- fcc Cu: PBEsol density of states within about 0.2 eV of the Fermi level 0.296 states/eV per atom, mean Fermi velocity 10.96 10⁵ m/s, shear modulus (Hill average) 58.65 GPa, Young's modulus (Hill average) 157.3 GPa, elastic constant C11 204.8 GPa, elastic constant C12 145.0 GPa [observed: shear modulus 46 GPa (298 K, annealed), Young's modulus 130 GPa (fcc), C11 168 GPa (fcc, single crystal, 298 K), C12 121 GPa (fcc, single crystal, 298 K)]
- MoNi5 [P-62m], at 15 GPa: OFR2 density of states within about 0.2 eV of the Fermi level 1.077 states/eV per atom